Relaxed structures from a DFT study of Al(EtCp)(CH3) adsorbed on Al-terminated NiAl(100)

They can include metastable forms and reference structures, such as a clean host or a free molecule. Learned potentials proposed many of the starting structures, and made any amorphous part.

A slab (Al49C8H12Ni36), relaxed in rev-vdW-DF2 with the first 48 atoms held:
105
Lattice="10.3862 0 0 -3.9947 9.5872 0 0 0 27.5" pbc="T T F"
Al 1.997 0.4 6
Al 5.992 1.198 6
Al -0.399 1.997 6
Al 3.595 2.796 6
Al 7.59 3.595 6
Al 1.198 4.394 6
Al 5.193 5.193 6
Al -1.198 5.992 6
Al 2.796 6.791 6
Al 6.791 7.59 6
Al 0.399 8.389 6
Al 4.394 9.188 6
Ni 0 0 7.44
Ni 3.995 0.799 7.44
Ni 7.989 1.598 7.44
Ni 1.598 2.397 7.44
Ni 5.593 3.196 7.44
Ni -0.799 3.995 7.44
Ni 3.196 4.794 7.44
Ni 7.19 5.593 7.44
Ni 0.799 6.392 7.44
Ni 4.794 7.19 7.44
Ni -1.598 7.989 7.44
Ni 2.397 8.788 7.44
Al 1.997 0.4 8.881
Al 5.992 1.198 8.881
Al -0.399 1.997 8.881
Al 3.595 2.796 8.881
Al 7.59 3.595 8.881
Al 1.198 4.394 8.881
Al 5.193 5.193 8.881
Al -1.198 5.992 8.881
Al 2.796 6.791 8.881
Al 6.791 7.59 8.881
Al 0.399 8.389 8.881
Al 4.394 9.188 8.881
Ni 0 0 10.321
Ni 3.995 0.799 10.321
Ni 7.989 1.598 10.321
Ni 1.598 2.397 10.321
Ni 5.593 3.196 10.321
Ni -0.799 3.995 10.321
Ni 3.196 4.794 10.321
Ni 7.19 5.593 10.321
Ni 0.799 6.392 10.321
Ni 4.794 7.19 10.321
Ni -1.598 7.989 10.321
Ni 2.397 8.788 10.321
Al 2.784 6.776 11.742
Al 4.405 9.203 11.748
Al 2.011 0.392 11.774
Al 5.99 1.2 11.777
Al -0.408 1.997 11.759
Al 3.607 2.789 11.774
Al 7.579 3.593 11.792
Al 1.196 4.404 11.763
Al 5.187 5.178 11.754
Al -1.197 6.004 11.793
Al 6.801 7.602 11.757
Al 0.397 8.388 11.781
Ni 1.596 2.399 13.122
Ni 0.033 0.028 13.223
Ni -0.785 3.986 13.195
Ni 3.181 4.756 13.231
Ni 7.181 5.605 13.17
Ni 4.788 7.192 13.156
Ni 2.435 8.768 13.184
Ni 3.969 0.82 13.289
Ni 7.999 1.621 13.251
Ni 5.573 3.177 13.284
Ni 0.779 6.368 13.271
Ni -1.597 8.016 13.291
Al 2.818 6.779 14.531
Al 6.015 1.162 14.603
Al 5.2 5.216 14.563
Al 6.76 7.584 14.585
Al 0.438 8.388 14.596
Al 4.421 9.172 14.562
Al 1.98 0.417 14.747
Al -0.419 2.006 14.667
Al 3.574 2.811 14.745
Al 7.569 3.629 14.719
Al 1.184 4.387 14.69
Al -1.24 5.997 14.722
C 1.696 1.408 16.517
C 2.563 2.703 16.526
C 0.22 1.908 16.585
C 1.563 3.9 16.649
H 3.065 5.431 16.934
Al -1.416 4.412 16.973
H -0.428 1.199 17.129
C 0.265 3.302 17.227
H 1.423 5.957 17.33
H 1.945 0.77 17.384
H 3.273 2.681 17.372
C 2.122 5.101 17.421
H 7.071 5.661 18.242
H 0.373 3.184 18.331
C 7.962 5.085 18.534
C 2.42 4.873 18.909
H 3.099 4.022 19.063
H 7.63 4.25 19.174
H -1.787 5.738 19.154
H 2.899 5.764 19.342
H 1.501 4.678 19.48

A slab (Al49C8H12Ni36), relaxed in rev-vdW-DF2 with the first 48 atoms held:
105
Lattice="10.3862 0 0 -3.9947 9.5872 0 0 0 27.5" pbc="T T F"
Al 1.997 0.4 6
Al 5.992 1.198 6
Al -0.399 1.997 6
Al 3.595 2.796 6
Al 7.59 3.595 6
Al 1.198 4.394 6
Al 5.193 5.193 6
Al -1.198 5.992 6
Al 2.796 6.791 6
Al 6.791 7.59 6
Al 0.399 8.389 6
Al 4.394 9.188 6
Ni 0 0 7.44
Ni 3.995 0.799 7.44
Ni 7.989 1.598 7.44
Ni 1.598 2.397 7.44
Ni 5.593 3.196 7.44
Ni -0.799 3.995 7.44
Ni 3.196 4.794 7.44
Ni 7.19 5.593 7.44
Ni 0.799 6.392 7.44
Ni 4.794 7.19 7.44
Ni -1.598 7.989 7.44
Ni 2.397 8.788 7.44
Al 1.997 0.4 8.881
Al 5.992 1.198 8.881
Al -0.399 1.997 8.881
Al 3.595 2.796 8.881
Al 7.59 3.595 8.881
Al 1.198 4.394 8.881
Al 5.193 5.193 8.881
Al -1.198 5.992 8.881
Al 2.796 6.791 8.881
Al 6.791 7.59 8.881
Al 0.399 8.389 8.881
Al 4.394 9.188 8.881
Ni 0 0 10.321
Ni 3.995 0.799 10.321
Ni 7.989 1.598 10.321
Ni 1.598 2.397 10.321
Ni 5.593 3.196 10.321
Ni -0.799 3.995 10.321
Ni 3.196 4.794 10.321
Ni 7.19 5.593 10.321
Ni 0.799 6.392 10.321
Ni 4.794 7.19 10.321
Ni -1.598 7.989 10.321
Ni 2.397 8.788 10.321
Al 1.951 0.401 11.762
Al 6.019 1.18 11.777
Al -0.431 1.98 11.784
Al 3.578 2.84 11.763
Al 7.596 3.548 11.754
Al 1.204 4.431 11.787
Al 5.182 5.196 11.757
Al -1.153 6.005 11.752
Al 2.798 6.784 11.794
Al 6.783 7.599 11.755
Al 0.427 8.374 11.774
Al 4.401 9.191 11.797
Ni 3.962 0.822 13.012
Ni 7.253 5.553 13.097
Ni 1.578 2.414 13.163
Ni 5.583 3.167 13.167
Ni -0.826 4.019 13.192
Ni -1.577 8.006 13.159
Ni 4.802 7.188 13.252
Ni 2.419 8.773 13.291
Ni 7.931 1.527 13.399
Ni 3.205 4.813 13.357
Ni 0.837 6.47 13.382
Ni 6.378 9.57 13.355
Al -0.389 2.047 14.589
Al 7.567 3.602 14.593
Al 1.16 4.373 14.615
Al 5.3 5.16 14.55
Al -1.208 6.014 14.6
Al 6.865 7.505 14.552
Al 2.02 0.421 14.664
Al 5.855 1.203 14.698
Al 3.579 2.769 14.672
Al 2.826 6.812 14.721
Al 0.337 8.505 14.694
Al 4.397 9.146 14.738
Al 3.869 0.876 16.515
H 3.937 6.199 16.842
C 3.478 7.196 16.781
C 4.341 8.41 16.821
H 5.431 8.299 16.879
H 7.933 1.837 17.195
H -0.125 0.895 17.437
C 2.329 7.51 17.564
H 1.491 6.832 17.737
C 3.667 9.364 17.652
C 8.164 1.133 18.025
C 2.431 8.817 18.044
C 9.666 1.189 18.318
C 3.533 1.078 18.466
H 2.609 1.667 18.585
H -0.416 2.209 18.591
H 1.687 9.333 18.647
H 7.587 1.5 18.889
H 3.381 0.112 18.972
H 4.34 1.621 18.982
H 9.937 0.514 19.144

A slab (Al49C8H12Ni36), relaxed in rev-vdW-DF2 with the first 48 atoms held:
105
Lattice="10.3862 0 0 -3.9947 9.5872 0 0 0 27.5" pbc="T T F"
Al 1.997 0.4 6
Al 5.992 1.198 6
Al -0.399 1.997 6
Al 3.595 2.796 6
Al 7.59 3.595 6
Al 1.198 4.394 6
Al 5.193 5.193 6
Al -1.198 5.992 6
Al 2.796 6.791 6
Al 6.791 7.59 6
Al 0.399 8.389 6
Al 4.394 9.188 6
Ni 0 0 7.44
Ni 3.995 0.799 7.44
Ni 7.989 1.598 7.44
Ni 1.598 2.397 7.44
Ni 5.593 3.196 7.44
Ni -0.799 3.995 7.44
Ni 3.196 4.794 7.44
Ni 7.19 5.593 7.44
Ni 0.799 6.392 7.44
Ni 4.794 7.19 7.44
Ni -1.598 7.989 7.44
Ni 2.397 8.788 7.44
Al 1.997 0.4 8.881
Al 5.992 1.198 8.881
Al -0.399 1.997 8.881
Al 3.595 2.796 8.881
Al 7.59 3.595 8.881
Al 1.198 4.394 8.881
Al 5.193 5.193 8.881
Al -1.198 5.992 8.881
Al 2.796 6.791 8.881
Al 6.791 7.59 8.881
Al 0.399 8.389 8.881
Al 4.394 9.188 8.881
Ni 0 0 10.321
Ni 3.995 0.799 10.321
Ni 7.989 1.598 10.321
Ni 1.598 2.397 10.321
Ni 5.593 3.196 10.321
Ni -0.799 3.995 10.321
Ni 3.196 4.794 10.321
Ni 7.19 5.593 10.321
Ni 0.799 6.392 10.321
Ni 4.794 7.19 10.321
Ni -1.598 7.989 10.321
Ni 2.397 8.788 10.321
Al 2.009 0.415 11.745
Al 6.78 7.572 11.748
Al 5.996 1.187 11.793
Al -0.393 2.013 11.756
Al 3.598 2.789 11.759
Al 7.602 3.598 11.793
Al 1.185 4.404 11.775
Al 5.202 5.194 11.761
Al -1.198 5.989 11.781
Al 2.783 6.8 11.775
Al 0.403 8.387 11.78
Al 4.384 9.175 11.752
Ni 3.197 4.795 13.122
Ni -3.984 9.584 13.145
Ni 4.011 0.817 13.248
Ni 8.009 1.586 13.178
Ni 1.612 2.438 13.22
Ni 5.578 3.204 13.195
Ni 4.758 7.157 13.231
Ni -1.635 8.016 13.181
Ni -0.777 4.007 13.295
Ni 7.176 5.568 13.259
Ni 0.823 6.379 13.292
Ni 2.397 8.761 13.291
Al 1.972 0.415 14.559
Al -0.389 1.966 14.581
Al -1.222 6.031 14.6
Al 6.769 7.607 14.558
Al 0.359 8.401 14.602
Al 4.43 9.191 14.559
Al 6.03 1.193 14.718
Al 3.608 2.78 14.668
Al 7.608 3.558 14.712
Al 1.221 4.387 14.74
Al 5.204 5.18 14.681
Al 2.812 6.762 14.761
C 2.236 4.489 16.51
C 3.255 3.311 16.588
C 4.567 5.291 16.601
C 3.087 5.804 16.574
Al 6.206 2.782 16.978
H 2.841 2.441 17.127
H 5.233 5.989 17.138
C 4.527 3.885 17.228
H 3.124 8.659 17.158
H 1.534 4.466 17.365
C 2.71 6.62 17.821
H 1.615 6.777 17.823
H 4.502 7.873 17.965
C 3.405 7.97 17.974
H 8.149 1.59 18.243
H 4.388 3.97 18.332
C 7.271 2.186 18.533
H 2.925 5.998 18.714
H 3.125 8.459 18.919
H 7.629 3.06 19.102
H 6.658 1.577 19.219
